formula & space group & case & method & remark & solute-vacancy binding energy (positive if they attract) [eV] \\
\hline
cubic CTi & Fm-3m & vacancy-mediated migration of Sn, occupying the C lattice site, associated with a missing C atom & optB86b-vdW on r2SCAN geometries & not checked against measurements & 0.09 \\
cubic AlOs & Pm-3m & vacancy-mediated migration of In, occupying the Os lattice site, associated with a missing Os atom & DFT (r2SCAN) & not checked against measurements & 0.27 \\
Ni2Al3 & P-3m1 & Na migration by the vacancy mechanism, on Ni's site, paired with a vacancy of Ni & PBEsol on r2SCAN geometries & not checked against measurements; the host rearranges differently round the pair and the lone vacancy; in the lowest pair an atom of Al has filled the Ni vacancy and left its own site empty & 1.09 \\
tetragonal Al$_3$Ru$_2$ & I4/mmm & vacancy-mediated migration of Pd, from substitutional Pd on the Al sublattice plus an Al vacancy, the most stable pair having Pd on an Ru site & optB86b-vdW on r2SCAN geometries & not checked against measurements; the host rearranges differently round the pair and the lone vacancy & 0.47 \\
RhAl & Pm-3m & Mn migration by the vacancy mechanism, on Al's site, paired with a vacancy of Al & DFT (r2SCAN) & not checked against measurements & -0.08 \\
hexagonal NTa & P-62m & vacancy-mediated migration of Ni, occupying the Ta lattice site, associated with a missing Ta atom & PBEsol on r2SCAN geometries & not checked against measurements; may not be converged with the cell's size & 0.16 \\
hexagonal MoP & P-6m2 & vacancy-mediated migration of Ti, occupying the Mo lattice site, associated with a missing Mo atom & DFT (r2SCAN) & not checked against measurements; a structure wasn't relaxed in its final electronic state & 0.02 \\
cubic AlIr & Pm-3m & vacancy-mediated migration of Zn, occupying the Al lattice site, associated with a missing Al atom & optB86b-vdW on r2SCAN geometries & not checked against measurements & -0.10 \\
ZrB2 & P6/mmm & Pd migration by the vacancy mechanism, on Zr's site, paired with a vacancy of Zr & PBEsol on r2SCAN geometries & not checked against measurements; may not be converged with the cell's size & 0.22 \\
tetragonal CNTi$_2$ & I4$_1$/amd & vacancy-mediated migration of Sb, ordered-alloy cell, substitutional defect at Ti as a complex with a Ti monovacancy & PBEsol on r2SCAN geometries & not checked against measurements & 0.44 \\
V2N & P-31m & Os migration by the vacancy mechanism, on V's site, paired with a vacancy of V & DFT (r2SCAN) & not checked against measurements & 0.54 \\
TiAl3 & I4/mmm & Mo migration by the vacancy mechanism, starting from Mo on Al's site and a vacancy of Al, whose lowest pair has Mo moved to Ti's site & RPBE on r2SCAN geometries & not checked against measurements; a lower, disordered structure isn't counted; the host rearranges differently round the pair and the lone vacancy & 0.76 \\
cubic AlMo$_3$ & Pm-3n & vacancy-mediated migration of Ta, occupying the Mo lattice site, associated with a missing Mo atom & RPBE on r2SCAN geometries & not checked against measurements & 0.17 \\
cubic CZr & Fm-3m & vacancy-mediated migration of Os, occupying the Zr lattice site, associated with a missing Zr atom & RPBE on r2SCAN geometries & not checked against measurements & 2.10 \\
orthorhombic CMo$_2$ & Pbcn & vacancy-mediated migration of Ga, replacing molybdenum, paired with a molybdenum vacancy, with a < c < b & RPBE on r2SCAN geometries & not checked against measurements & 0.50 \\
ZrSi2 & Cmcm & Be migration by the vacancy mechanism, on Si's site, paired with a vacancy of Si, axes c < a < b & DFT (r2SCAN) & not checked against measurements & -0.27 \\
cubic CNb & Fm-3m & vacancy-mediated migration of Mn, occupying the Nb lattice site, associated with a missing Nb atom & PBEsol on r2SCAN geometries & not checked against measurements; the ideal crystal is unstable in this method & 0.18 \\
hexagonal NV & P-6m2 & vacancy-mediated migration of Pd, occupying the N lattice site, associated with a missing N atom & DFT (r2SCAN) & not checked against measurements; the host rearranges differently round the pair and the lone vacancy & 1.02 \\
hexagonal NbSi$_2$ & P6$_2$22 & vacancy-mediated migration of Co, occupying the Nb lattice site, associated with a missing Nb atom & DFT (r2SCAN) & not checked against measurements & 0.27 \\
cubic Al$_3$Sc & Pm-3m & vacancy-mediated migration of Bi, occupying the Al lattice site, associated with a missing Al atom & PBEsol on r2SCAN geometries & not checked against measurements & 0.57 \\
hexagonal B$_2$Ti & P6/mmm & vacancy-mediated migration of Be, occupying the Ti lattice site, associated with a missing Ti atom & DFT (r2SCAN) & not checked against measurements; may not be converged with the cell's size & 0.01 \\
orthorhombic Si$_2$Ti & Cmcm & vacancy-mediated migration of In, replacing silicon, paired with a silicon vacancy, with a < c < b & RPBE on r2SCAN geometries & not checked against measurements & 0.16 \\
cubic NiSi$_2$ & Fm-3m & vacancy-mediated migration of Co, occupying the Ni lattice site, associated with a missing Ni atom & RPBE on r2SCAN geometries & not checked against measurements & 0.00 \\
AuAl2 & Fm-3m & Cr migration by the vacancy mechanism, on Al's site, paired with a vacancy of Al & DFT (r2SCAN) & not checked against measurements & 0.01 \\